Task: estimate the r²SCAN result for Al-doped Σ13 (431)[-111] symmetric tilt grain boundary in bcc Mo (1.01 nm² per solute atom) (remark: not checked against measurements).
Answer: E(solute at its most stable site on either fracture surface) − E(solute on a substitutional site in bulk Mo) -0.97 eV